Calculations on Al2IrCoBe8 in P-4m2, no. 115 (uniaxially strained by +1% along [100]) with LAK (remark: doubtful) yield a mean electron mass of 0.38 electron masses.

With PBEsol, we obtain for Mg3HgSSe3 in Pm a mean electron mass of 0.15 electron masses.

With N12, we obtain for Pb4GeS4Se in R3m, no. 160 a mean electron mass of 0.20 electron masses.

Calculations on C3H3ClN2O3 in P21/m with r²SCAN+D3(BJ) yield a mean electron mass of 4.16 electron masses.

Calculations on Al2InP3 in C2/m, no. 12 (under 0.5 GPa pressure) with r²SCAN (remark: doubtful) yield a mean electron mass of 0.24 electron masses.

With PBEsol, we obtain for AlMg2LiSe4 in I-4, no. 82 a mean electron mass of 0.20 electron masses.

With PBEsol, we obtain for CsClF2 in R-3m, no. 166 a mean electron mass of 1.42 electron masses.

With LDA, we obtain for CH7In3O in P-1, no. 2 a mean electron mass of 0.70 electron masses.

With r²SCAN, we obtain for AlGa7P4As4 in R3m, no. 160 a mean electron mass of 0.15 electron masses.

With r²SCAN+D3(BJ), we obtain for C5H5FIN in P21/m, no. 11 (under 3 GPa pressure) a mean electron mass of 1.21 electron masses.

With mBJ, we obtain for ZnO in P3m1 (+2.4% uniaxial strain along [11-20]) a mean electron mass of 0.33 electron masses. Experimentally, unstrained ZnO (P63mc) has an electron mass of 0.26 m_e.

With r²SCAN, we obtain for IrHfLiSi in F-43m, no. 216 a mean electron mass of 0.48 electron masses.

With r²SCAN, we obtain for SnCaC2O6 in R-3, no. 148 (biaxially strained by +3% in the (0001) plane) (remark: doubtful) a mean electron mass of 1.59 electron masses.

With r²SCAN, we obtain for a 2D form of PbI2 a mean electron mass of 0.29 electron masses.

Calculations on C14H22CuN4 in P-1, no. 2 (under 1 GPa pressure) with SOGGA11 (remark: doubtful) yield a mean electron mass of 7.39 electron masses.

With r²SCAN, we obtain for Cd3Mg2SeSTe3 in C2221, no. 20 a mean electron mass of 0.17 electron masses.

Calculations on LaAg2SbTe3S in Pm, no. 6 (at the lattice parameters of Na2LaSbTe3S) with AM05 (remark: doubtful) yield a mean electron mass of 0.32 electron masses.

Calculations on C7H8O2Te in P-1 (at 2 GPa) with rVV10 yield a mean electron mass of 1.71 electron masses.

Calculations on C6H5NO3 in P21/m (at 1 GPa) with HSE06+D3(BJ) yield a mean electron mass of 1.90 electron masses.

Calculations on In2CaSiO6 in Cc, no. 9 ((001)-plane biaxial strain: -3.6%, cell clamped out of plane) with PBEsol yield a mean electron mass of 0.34 electron masses.

With r²SCAN+D3(BJ), we obtain for Sn4Se5S3 in Pm (remark: doubtful) a mean electron mass of 0.48 electron masses.

Calculations on NiSeO3 in Pnma, no. 62 (biaxially strained by -3% in the (001) plane) with r²SCAN+rVV10 (remark: not the ground state; doubtful) yield a mean electron mass of 2.33 electron masses.

Calculations on InSeF in C2/m, no. 12 with HSE06+D3(BJ) yield a mean electron mass of 0.25 electron masses.

With PBEsol, we obtain for PbLa2MgO6 in R-3, no. 148 a mean electron mass of 0.79 electron masses.